First-principles data

HSE06 + Boltzmann transport with a constant mean free path predicts that hexagonal Cu1 Ge1 Sc1 (space group P-62m) (r²SCAN geometry) (remark: not checked against measurements) has a three-axis-averaged transverse orbital Δρ/ρ(0) at Bℓ = 100 T nm (ℓ the mean free path) of 1.1 %, a three-axis-averaged transverse orbital Δρ/ρ(0) at Bℓ = 1000 T nm (ℓ the mean free path) of 70 %, an orbital Δρ/ρ (B ∥ I, three-axis average, Bℓ = 100 T nm) of 0.32 % and an orbital Δρ/ρ (B ∥ I, three-axis average, Bℓ = 1000 T nm) of 10 %.

r²SCAN + Boltzmann transport with a constant mean free path predicts that hexagonal Nb3 Pb1 S6 (space group P63/mcm) (r²SCAN geometry) (remark: not checked against measurements) has a three-axis-averaged transverse orbital Δρ/ρ(0) at Bℓ = 100 T nm (ℓ the mean free path) of 0.92 %, a three-axis-averaged transverse orbital Δρ/ρ(0) at Bℓ = 1000 T nm (ℓ the mean free path) of 30 %, an orbital Δρ/ρ (B ∥ I, three-axis average, Bℓ = 100 T nm) of 0.18 % and an orbital Δρ/ρ (B ∥ I, three-axis average, Bℓ = 1000 T nm) of 0.93 %.

LAK + Boltzmann transport with a constant mean free path gives Mg3Au (space group P63cm) (r2SCAN structure) (remark: not checked against measurements) a three-axis-averaged transverse orbital Δρ/ρ(0) at Bℓ = 100 T nm (ℓ the mean free path) of 8.2 %, a three-axis-averaged transverse orbital Δρ/ρ(0) at Bℓ = 1000 T nm (ℓ the mean free path) of 100 %, an orbital Δρ/ρ (B ∥ I, three-axis average, Bℓ = 100 T nm) of 4.4 % and an orbital Δρ/ρ (B ∥ I, three-axis average, Bℓ = 1000 T nm) of 39 %.

HSE06 + Boltzmann transport with a constant mean free path predicts that cubic Au1 Ca3 N1 (space group Pm-3m) (r²SCAN geometry) (remark: not checked against measurements) has a three-axis-averaged transverse orbital Δρ/ρ(0) at Bℓ = 100 T nm (ℓ the mean free path) of 1.0 %, a three-axis-averaged transverse orbital Δρ/ρ(0) at Bℓ = 1000 T nm (ℓ the mean free path) of 35 %, an orbital Δρ/ρ (B ∥ I, three-axis average, Bℓ = 100 T nm) of 0.39 % and an orbital Δρ/ρ (B ∥ I, three-axis average, Bℓ = 1000 T nm) of 7.4 %.

HSE06 + Boltzmann transport with a constant mean free path gives hexagonal Os1 P1 Ti1 (space group P-62m) (r²SCAN geometry) (remark: not checked against measurements) a three-axis-averaged transverse orbital Δρ/ρ(0) at Bℓ = 100 T nm (ℓ the mean free path) of 1.6 %, a three-axis-averaged transverse orbital Δρ/ρ(0) at Bℓ = 1000 T nm (ℓ the mean free path) of 30 %, an orbital Δρ/ρ (B ∥ I, three-axis average, Bℓ = 100 T nm) of 0.65 % and an orbital Δρ/ρ (B ∥ I, three-axis average, Bℓ = 1000 T nm) of 12 %.

r²SCAN + Boltzmann transport with a constant mean free path gives hexagonal La1 Ni1 Zn1 (space group P-62m) (r²SCAN geometry) (remark: not checked against measurements) a three-axis-averaged transverse orbital Δρ/ρ(0) at Bℓ = 100 T nm (ℓ the mean free path) of 2.8 %, a three-axis-averaged transverse orbital Δρ/ρ(0) at Bℓ = 1000 T nm (ℓ the mean free path) of 55 %, an orbital Δρ/ρ (B ∥ I, three-axis average, Bℓ = 100 T nm) of 1.7 % and an orbital Δρ/ρ (B ∥ I, three-axis average, Bℓ = 1000 T nm) of 26 %.

LAK + Boltzmann transport with a constant mean free path gives cubic Ba1 Cd1 (space group Pm-3m) (r²SCAN geometry) (remark: not checked against measurements) a three-axis-averaged transverse orbital Δρ/ρ(0) at Bℓ = 100 T nm (ℓ the mean free path) of 0.40 %, a three-axis-averaged transverse orbital Δρ/ρ(0) at Bℓ = 1000 T nm (ℓ the mean free path) of 23 %, an orbital Δρ/ρ (B ∥ I, three-axis average, Bℓ = 100 T nm) of 0.039 % and an orbital Δρ/ρ (B ∥ I, three-axis average, Bℓ = 1000 T nm) of 1.3 %.

r²SCAN with spin–orbit coupling + Boltzmann transport with a constant mean free path gives SrAu2Sn2 (space group P4/nmm) (r2SCAN structure) (remark: not checked against measurements) a three-axis-averaged transverse orbital Δρ/ρ(0) at Bℓ = 100 T nm (ℓ the mean free path) of 2.8 %, a three-axis-averaged transverse orbital Δρ/ρ(0) at Bℓ = 1000 T nm (ℓ the mean free path) of 65 %, an orbital Δρ/ρ (B ∥ I, three-axis average, Bℓ = 100 T nm) of 1.1 % and an orbital Δρ/ρ (B ∥ I, three-axis average, Bℓ = 1000 T nm) of 17 %.